Computed values

## elementary step HCO* → CH* + O* on the Al/Cu-terminated θ-CuAl2(101) surface
RPBE//rev-vdW-DF2 results
remark: not checked against measurements; the surface itself rearranges
reaction energy with each species adsorbed separately: -1.34 eV

## amorphous SiO2 with 4.1 OH/nm², reaction O-H* + O-Sb(OEt)2* → (O)2Sb(OEt)* + EtOH (later ligand exchange; following O-H* + Sb(OEt)3 → O-Sb(OEt)2* + EtOH; the grafted Sb is bonded to one O of the surface), 1.45 nm² cell
ωB97M-V//r2SCAN+rVV10 with a CCSD(T) cluster correction results
remark: not checked against measurements; one patch of a glass that a learned potential made
E_rxn to fully separated products: 0.81 eV
E_rxn, adsorbed final state, no desorption: 0.70 eV
desorption energy of the gas-phase product: 0.11 eV

## loss of the cyclo-CCHCHCHCH ligand from Ir(cyclo-CCHCHCHCH)(CH2CHCHCH2)* to the Ir(100) surface, leaving Ir(CH2CHCHCH2)*
r2SCAN+rVV10//rev-vdW-DF2 results
remark: this method puts whole depositions too far uphill; an adsorbate's ring lies on the surface, and has nearly left its metal
reaction energy with each species adsorbed separately: 0.40 eV

## conversion of surface-bound HCOOH to surface-bound HCOO and one H adatom on Ru(10-15) with acac preadsorbed at an areal density of 1.8 nm⁻², 1.69 nm² cell, acac: acetylacetonate
r2SCAN+rVV10//rev-vdW-DF2 results
remark: not checked against measurements
reaction energy with each species adsorbed separately: -1.21 eV

## Ge-capped Si(001)-(2×1) surface, otherwise clean, reaction SnH2* → SnH* + H* (decomposition of an adsorbed fragment; the group's H moves to a surface Ge atom that is bonded to its site) bridging neighbouring atoms of two dimers in one row (Ge and Ge), 2.36 nm² cell
rev-vdW-DF2//r2SCAN+rVV10 results
remark: not checked against measurements; the reference surface relaxed to a lower form
reaction energy ΔE: -0.36 eV
reaction energy (to the product, at the best site found): -0.74 eV

## dissociation of adsorbed CH3CH2I into adsorbed CH3CHI and H on Cl-precovered Rh(111) (6.0 Cl atoms per nm²), 1.01 nm² cell
rev-vdW-DF2 results
remark: not checked against measurements
reaction energy with each species adsorbed separately: 0.30 eV

## the reaction Al(dmap)I2* → AlI2* + dmap* on Al-terminated NiAl(100), dmap: 1-dimethylamino-2-propoxide
r2SCAN+rVV10//rev-vdW-DF2 results
remark: this method puts whole depositions too far uphill; an adsorbate has partly split
reaction energy with each species adsorbed separately: 0.20 eV

## reaction Co(tmeda)Cl2* → Co(CH3N(CH3)CH2CHN(CH3)CH3)Cl2* + H* on Co/Si-terminated CoSi2(110), tmeda: tetramethylethylenediamine
RPBE//rev-vdW-DF2 results
remark: this method puts whole depositions too far uphill
reaction energy with each species adsorbed separately: 0.30 eV